Computed values

hexagonal La2O3 in P-3m1, Hf on La's site next to a vacancy of La, in its lowest form at each charge / HSE (remark: the supercell may bias an open shell's anisotropy; not checked against measurements) / ε(-2/-3) − E_VBM at ΔV/V = -1.5% (hydrostatic): 5.064 eV / ε(-2/-3) − E_VBM at ΔV/V = +1.5% (hydrostatic): 5.070 eV / (-2/-3) charge transition level above the VBM at -2% biaxial strain in the (001) plane: 5.263 eV / (-2/-3) charge transition level above the VBM at +2% biaxial strain in the (001) plane: 4.790 eV / defect level E(-2/-3) − E_v in the most stable orientation, uniaxially stressed along [100] to -1% strain: 5.068 eV / defect level E(-2/-3) − E_v in the most stable orientation, uniaxially stressed along [100] to +1% strain: 5.034 eV
c-BN, C at the B position neighboring Si at the B position (C_B–Si_B), lowest-energy configuration for each charge state / HSE (remark: the pair may not be bound; not checked against measurements) / ε(+2/0) − E_VBM at ΔV/V = -1.5% (hydrostatic): 3.852 eV / ε(+2/0) − E_VBM at ΔV/V = +1.5% (hydrostatic): 3.773 eV / E_v-referenced +2/0 charge-state transition energy at -2% biaxial strain in the (001) plane, most favourable orientation: 3.735 eV / E_v-referenced +2/0 charge-state transition energy at +2% biaxial strain in the (001) plane, most favourable orientation: 3.528 eV / defect level E(+2/0) − E_v in the most stable orientation, uniaxially stressed along [110] to -1% strain: 3.738 eV / defect level E(+2/0) − E_v in the most stable orientation, uniaxially stressed along [110] to +1% strain: 3.688 eV
monoclinic ZrO2 in P21/c, #14, N at the O position neighboring N at the O position (N_O–N_O), lowest-energy configuration for each charge state / HSE (remark: the supercell may bias an open shell's anisotropy; not checked against measurements) / ε(+4/+3) − E_VBM at ΔV/V = -1.5% (hydrostatic): 1.480 eV / ε(+4/+3) − E_VBM at ΔV/V = +1.5% (hydrostatic): 1.641 eV / (+4/+3) charge transition level above the VBM at -2% biaxial strain in the (001) plane: 1.494 eV / (+4/+3) charge transition level above the VBM at +2% biaxial strain in the (001) plane: 1.713 eV / (+4/+3) charge transition level above the VBM at -1% strain under uniaxial stress along [100]: 1.576 eV / (+4/+3) charge transition level above the VBM at +1% strain under uniaxial stress along [100]: 1.533 eV
3C-SiC in F-43m, #216, Sc at the Si position (Sc_Si), lowest-energy configuration for each charge state / HSE (remark: the spin is unsure; not checked against measurements) / ε(+1/0) − E_VBM at ΔV/V = -1.5% (hydrostatic): 0.055 eV / ε(+1/0) − E_VBM at ΔV/V = +1.5% (hydrostatic): 0.044 eV / defect level E(+1/0) − E_v in the most stable orientation, uniaxially stressed along [110] to +1% strain: 0.012 eV
diamond cubic Si in Fd-3m, #227, S substitutional neighboring a Te substitutional (S_Si–Te_Si), lowest-energy configuration for each charge state / HSE / ε(+1/0) − E_VBM at ΔV/V = -1.5% (hydrostatic): 1.049 eV / ε(+1/0) − E_VBM at ΔV/V = +1.5% (hydrostatic): 1.086 eV / E_v-referenced +1/0 charge-state transition energy at -2% biaxial strain in the (001) plane, most favourable orientation: 0.879 eV / defect level E(+1/0) − E_v in the most stable orientation, uniaxially stressed along [110] to -1% strain: 0.991 eV
wurtzite GaN, S at the N position neighboring a Ga-site vacancy (S_N–V_Ga), lowest-energy configuration for each charge state / HSE (remark: not checked against measurements) / ε(0/-1) − E_VBM at ΔV/V = -1.5% (hydrostatic): 1.521 eV / ε(0/-1) − E_VBM at ΔV/V = +1.5% (hydrostatic): 1.526 eV / (0/-1) charge transition level above the VBM at -2% biaxial strain in the (001) plane: 1.385 eV / (0/-1) charge transition level above the VBM at +2% biaxial strain in the (001) plane: 1.486 eV / defect level E(0/-1) − E_v in the most stable orientation, uniaxially stressed along [100] to -1% strain: 1.468 eV / defect level E(0/-1) − E_v in the most stable orientation, uniaxially stressed along [100] to +1% strain: 1.506 eV
bixbyite In2O3 in Ia-3, #206, N at the O position neighboring Ti at the In position (N_O–Ti_In), lowest-energy configuration for each charge state / HSE (remark: not checked against measurements) / ε(+2/0) − E_VBM at ΔV/V = -1.5% (hydrostatic): 1.751 eV / ε(+2/0) − E_VBM at ΔV/V = +1.5% (hydrostatic): 1.813 eV / E_v-referenced +2/0 charge-state transition energy at -2% biaxial strain in the (001) plane, most favourable orientation: 1.755 eV / E_v-referenced +2/0 charge-state transition energy at +2% biaxial strain in the (001) plane, most favourable orientation: 1.828 eV / defect level E(+2/0) − E_v in the most stable orientation, uniaxially stressed along [110] to -1% strain: 1.786 eV / defect level E(+2/0) − E_v in the most stable orientation, uniaxially stressed along [110] to +1% strain: 1.797 eV
C in Fd-3m, #227, B substitutional neighboring a Ge substitutional (B_C–Ge_C), lowest-energy configuration for each charge state / HSE (remark: the pair may not be bound) / ε(0/-1) − E_VBM at ΔV/V = -1.5% (hydrostatic): 1.606 eV / ε(0/-1) − E_VBM at ΔV/V = +1.5% (hydrostatic): 1.572 eV / E_v-referenced 0/-1 charge-state transition energy at -2% biaxial strain in the (001) plane, most favourable orientation: 1.514 eV / E_v-referenced 0/-1 charge-state transition energy at +2% biaxial strain in the (001) plane, most favourable orientation: 1.320 eV / defect level E(0/-1) − E_v in the most stable orientation, uniaxially stressed along [110] to -1% strain: 1.593 eV / defect level E(0/-1) − E_v in the most stable orientation, uniaxially stressed along [110] to +1% strain: 1.555 eV
Ge-I, As substitutional neighboring a lattice vacancy (As_Ge–V_Ge), lowest-energy configuration for each charge state / HSE (remark: the spin is unsure) / ε(0/-1) − E_VBM at ΔV/V = -1.5% (hydrostatic): 0.183 eV / ε(0/-1) − E_VBM at ΔV/V = +1.5% (hydrostatic): 0.179 eV / E_v-referenced 0/-1 charge-state transition energy at -2% biaxial strain in the (001) plane, most favourable orientation: 0.233 eV / E_v-referenced 0/-1 charge-state transition energy at +2% biaxial strain in the (001) plane, most favourable orientation: 0.061 eV / defect level E(0/-1) − E_v in the most stable orientation, uniaxially stressed along [110] to -1% strain: 0.201 eV / defect level E(0/-1) − E_v in the most stable orientation, uniaxially stressed along [110] to +1% strain: 0.153 eV
monoclinic HfO2 in P21/c, Lu on Hf's site next to interstitial Cu, in its lowest form at each charge / HSE (remark: the supercell may bias an open shell's anisotropy; not checked against measurements) / ε(+1/0) − E_VBM at ΔV/V = -1.5% (hydrostatic): 2.722 eV / ε(+1/0) − E_VBM at ΔV/V = +1.5% (hydrostatic): 2.739 eV / (+1/0) charge transition level above the VBM at -2% biaxial strain in the (001) plane: 2.689 eV / (+1/0) charge transition level above the VBM at +2% biaxial strain in the (001) plane: 2.754 eV / (+1/0) charge transition level above the VBM at -1% strain under uniaxial stress along [100]: 2.699 eV / (+1/0) charge transition level above the VBM at +1% strain under uniaxial stress along [100]: 2.756 eV